Simulation summary

RPBE on rescaled rev-vdW-DF2 geometries gives Ag in place of one Rh atom 2.2 Å below the Rh(111) surface (remark: the same calculation in rev-vdW-DF2 missed its lab check on pure metals) a substitutional energy of Ag at the Rh site (μ_Ag and μ_Rh from the pure solids) of 1.14 eV and a ΔE_seg (this site minus the equivalent site at 4.3 Å depth) of -0.08 eV.

r2SCAN+rVV10 on rescaled rev-vdW-DF2 geometries gives N in place of one Ni atom 0.5 Å below the Ni/Si-terminated NiSi(111) surface (axes b < a < c, N relaxes off the site) (remark: the same calculation in rev-vdW-DF2 missed its lab check on pure metals) a substitution energy of N for Ni (N referenced to gas-phase NH3 minus 3/2 H2, Ni to ferromagnetic bulk Ni) of 0.72 eV and a ΔE_seg (this site minus the equivalent site at 4.0 Å depth) of -1.73 eV.

RPBE on rescaled rev-vdW-DF2 geometries predicts that In in place of one Mo atom 0.7 Å below the stepped Mo(321) surface (remark: the same calculation in rev-vdW-DF2 missed its lab check on pure metals; run without spin, though it may be magnetic) has a ΔE_sub (In from InH3(g) − 3/2 H2(g), Mo to Mo(s)) of -2.60 eV and a ΔE_seg (this site minus the equivalent site at 4.0 Å depth) of -2.02 eV.

RPBE on rescaled rev-vdW-DF2 geometries predicts that P in place of one Si atom 0.6 Å below the Si-terminated hexagonal MoSi2(10-11) surface (remark: the same calculation in rev-vdW-DF2 missed its lab check on pure metals) has a ΔE_sub (P from PH3(g) − 3/2 H2(g), Si to Si(s)) of -0.24 eV and a ΔE_seg (this site minus the equivalent site at 4.5 Å depth) of -0.69 eV.

BEEF-vdW on rescaled rev-vdW-DF2 geometries predicts that Ti in place of one Si atom 4.6 Å below the Si/Ti-terminated C54-TiSi2(131) surface (axes a < b < c) (remark: the same calculation in rev-vdW-DF2 missed its lab check on pure metals) has a substitutional energy of Ti at the Si site (μ_Ti and μ_Si from the pure solids) of 0.85 eV.

BEEF-vdW on rescaled rev-vdW-DF2 geometries predicts that the Co/Si-terminated (110) face of CoSi2 with one nickel atom substituted at a top-layer cobalt site (remark: the same calculation in rev-vdW-DF2 missed its lab check on pure metals) has a substitution energy (Ni taken from ferromagnetic solid Ni, Co returned to ferromagnetic solid Co) of -0.18 eV and a ΔE_seg (this site minus the equivalent site at 3.8 Å depth) of -0.24 eV.